- trigonal Al2GaN4Sc in P3m1: LDA calculated bandgap 2.86 eV
- tetragonal AuMg3Pt2 in P4/mmm, under biaxial strain of -1.5% in the (110) plane: PET-OMAD-S (machine-learned potential) (remark: without LO-TO splitting) highest phonon wavenumber at q = 0 (without LO–TO splitting) 320 cm-1
- orthorhombic B2TiV in Amm2, under 10 GPa: HSE mean density of states in a window of roughly ±0.2 eV centred on E_F 0.332 states/eV per atom, mean magnitude of the group velocity on the Fermi surface 5.049 10⁵ m/s
- cubic GaMo6Si in Pm-3: rev-vdW-DF2 ΔH_f -0.24 eV/atom
- cubic Cd3Se4Zn in P-43m, under 10 GPa: GGA-PBEsol (remark: without LO-TO splitting) highest phonon wavenumber at q = 0 (without LO–TO splitting) 258 cm-1
- β-AgMgSb, +2.25% (100) biaxial strain, out-of-plane dimension fixed: HSE mean density of states in a window of roughly ±0.2 eV centred on E_F 0.115 states/eV per atom, E_strain 9.517 meV per atom, mean biaxial stress (tension positive) 2.893 GPa
- trigonal HfMoO8W in P3m1: HSE06+D3 average volume per atom 16.5 Å³ per atom
- monoclinic Ag4AsBa2Sb3Sr2 in Cm: r²SCAN alloy formation enthalpy from the P-3m1 parent compounds BaSrAg2Sb2 and BaSrAg2As2 8.763 meV per atom